Calculated properties

formula & symmetry & method & direction-averaged hole mass m$_{h}$ (harmonic mean) [mₑ] \\
\hline
ZnPS$_{3}$ & No. 12 & r2SCAN+D3(BJ) & 0.640 \\